Computed values

rev-vdW-DF2 gives a 2D sheet of AsSeCl (P2$_1$/m) (1 layer) an electron affinity of 4.90 eV.